Computed values

## Sr8AsP5 [I-4], neutral P vacancy (site 2 of 2), 28-atom cell
r2SCAN results
D(E) averaged from about 0.4 eV below to about 0.4 eV above E<sub>F</sub>: 0.498 states/eV per atom

## ordered In<sub>0.5</sub>Ga<sub>0.5</sub>Sb [Pm, no. 6], Ge at the Sb position (Ge<sub>Sb</sub>) (site 5 of 6), 1 of 12 replaced
PBEsol results
energy of substitution: 0.5 eV

## (110) MnCoO<sub>4</sub> surface [Imma, no. 74], t<sub>film</sub> = 8.0 Å
HISS results
remark: doubtful: this k-mesh is coarse for a metal
electron affinity (EA): 5.6 eV

## Hf3Pt2PdZnIn2 [Cm], neutral Zn-on-Hf antisite (13-fold site), 27-atom cell, from the pure elements
vdW-DF2 results
remark: doubtful: it includes the strain energy of another functional's geometry
E<sub>form</sub>: 1.1 eV

## RuFeTe4 [P2/m], I substituting for Te (3-fold site), 1 in 16
r²SCAN+rVV10 results
remark: doubtful: the run may have ended in a false, metastable or unconverged electronic or spin state
net spin magnetisation per cell: 5 μB
largest on-site spin moment: 2.535 μB

## Ba4SbBiO [I4mm], (100) surface, 7.8 Å film
r²SCAN+D4 results
surface energy γ: 0.7 J m-2

## ordered CaCuAs<sub>0.5</sub>Sb<sub>0.5</sub> [P-6m2, no. 187], neutral H at an interstitial site (H<sub>i</sub>), 24-atom supercell, referenced to the pure elements
PET-OMat-S (machine-learned potential) results
E<sub>form</sub>: 0.3 eV

## MgPt<sub>7</sub>Sb<sub>2</sub>P<sub>2</sub> [C2/m, no. 12], Ge at the Sb position (Ge<sub>Sb</sub>), 1 of 8 replaced
HSE06 results
D(E) averaged from about 0.4 eV below to about 0.4 eV above E<sub>F</sub>: 0.328 states/eV per atom

## MgGa<sub>2</sub>Se<sub>2</sub>Te<sub>2</sub> [P1, no. 1], Ca at the Mg position (Ca<sub>Mg</sub>), 1 of 5 replaced
r2SCAN results
unit-cell parameter a: 6.069 angstrom
length of lattice vector b: 6.141 angstrom
c-axis lattice parameter: 6.929 angstrom
average distance from the dopant site to its 4 nearest neighbors: 2.931 angstrom
volumetric strain based on volume per atom: 2.082 %

## ilmenite CdSnO<sub>3</sub> [R-3, no. 148], neutral Cd interstitial (Cd<sub>i</sub>), 40-atom supercell, referenced to the pure elements
r2SCAN results
remark: doubtful: the cell, or its vacuum, may be too small for this result
E<sub>form</sub>: 3.1 eV

## Ta<sub>3</sub>W<sub>2</sub> [I4/mmm, no. 139], Nb at the W position (Nb<sub>W</sub>), 1 of 10 replaced
PET-MAD-S 1.6 (machine-learned potential) results
energy of substitution: 0.2 eV

## Zn<sub>3</sub>Ta<sub>2</sub>O<sub>8</sub> [C2/c, no. 15], Cu at the Zn position (Cu<sub>Zn</sub>) (site 2 of 2), 1 of 6 replaced
r2SCAN results
unit-cell parameter a: 8.894 angstrom
length of lattice vector b: 8.507 angstrom
c-axis lattice parameter: 9.428 angstrom
average distance from the dopant site to its 4 nearest neighbors: 1.948 angstrom
volumetric strain based on volume per atom: -0.245 %

## Sr2P2O7 [C2/m]
r2SCAN results
remark: doubtful
orientationally averaged effective hole mass (harmonic average): 2.755 m_0

## Ga3Al3P2As4 [Pmm2], Si substituting for Ga (next to 3 As and 1 P), 1 in 6
r2SCAN results
computed largest eigenvalue gap in the neighborhood of the Fermi level: 1.526 eV
computed highest occupied to lowest unoccupied eigenvalue gap: 0.000 eV

## Mg<sub>4</sub>Zn<sub>3</sub> [R-3, no. 148], neutral vacant Mg site (Va<sub>Mg</sub>) (next to 2 Mg and 6 Zn), 28-site supercell
HISS results
D(E) averaged from about 0.4 eV below to about 0.4 eV above E<sub>F</sub>: 0.269 states/eV per atom

## Ti<sub>5</sub>NbIr<sub>6</sub> [Immm, no. 71]
LDA results
D(E) averaged from about 0.4 eV below to about 0.4 eV above E<sub>F</sub>: 0.619 states/eV per atom

## CsNaHgTe2 [I-4m2]
PBEsol results
elastic stiffness coefficient c<sub>13</sub>: 11.84 GPa
elastic stiffness coefficient c<sub>33</sub>: 25.05 GPa
elastic stiffness coefficient c<sub>44</sub>: 9.41 GPa
Voigt-Reuss-Hill Poisson ratio ν<sub>VRH</sub>: 0.266
v<sub>L</sub> (polycrystal): 2.350 km s⁻¹
polycrystalline transverse sound velocity: 1.326 km s⁻¹

## CoTi<sub>2</sub>Se<sub>4</sub>, (110) surface slab, slab thickness of about 10 Å
PBEsol+DMFT results
long-time d-shell moment in the paramagnet (maximum over sites): 1.177 μB
maximum short-time (τ = 0) d-shell moment: 1.647 μB
mass enhancement m*/m: 3.078

## CaCo2Sn2 [I4/mmm]
OFR2 results
D(E) averaged from about 0.2 eV below to about 0.2 eV above E<sub>F</sub>: 0.575 states/eV per atom

## SnP<sub>2</sub>O<sub>6</sub>F<sub>2</sub> [P-3, no. 147], nanosheet, layer count 2
HSE06+D3 results
electron affinity (EA): 3.2 eV

## ScInCrF6 [C2], (100) surface, 5.8 Å film
PBEsol+U results
computed energy gap: 3.1 eV

## (100) ZrPd<sub>2</sub>Cu surface [Pmmn, no. 59], t<sub>film</sub> = 4.6 Å
HSE06 results
computed energy gap: 0.0 eV

## LaCo<sub>4</sub>B<sub>4</sub> [P4<sub>2</sub>/n, no. 86]
PBEsol results
D(E) averaged from about 0.4 eV below to about 0.4 eV above E<sub>F</sub>: 0.546 states/eV per atom

## MgMnP [P4/nmm, no. 129]
HSEsol results
D(E) averaged from about 0.4 eV below to about 0.4 eV above E<sub>F</sub>: 0.155 states/eV per atom
degree of spin polarisation around E<sub>F</sub>: -79.97 %
largest on-site spin moment: 3.903 μB